DFT results

Crystal; Method; Result
Σ27(115) boundary of Ir co-doped with P (interstitial site 1) and H (interstitial site 3); PET-MAD (a learned potential); "segregation energy per point defect -1.37 eV; GB energy 0.346 J/m^2; grain boundary expansion 0.695 Å"
Σ7 twist (111) grain boundary in Cu with C in hole 1 and C in hole 3; PET-MAD (a learned potential); "segregation energy per point defect -0.216 eV; GB energy 0.191 J/m^2; grain boundary expansion 0.383 Å"
P-for-Ge substitution at plane 3, site 4 (3 Ge + 1 Si coordination) in a-Ti0.50(Si,Ge)0.50-on-Si0.5Ge0.5 contact sample 4; HSE06 + SOC; "ΔE_seg (bulk reference) -0.494 eV; electron barrier height shift -0.390 eV"
B for Si in plane 5 (site 1, with 4 Si as neighbours) at a contact of amorphous Ti0.50Si0.50 on Si, sample 1; a tunnelling model on HSE06 + SOC; log₁₀[ρc/(Ω cm²)] -9.20